Compound  Space group  Method  Formation energy from the elements [eV per atom]
copper palladium oxide CuPdO3  P-1  r2SCAN+U  -0.63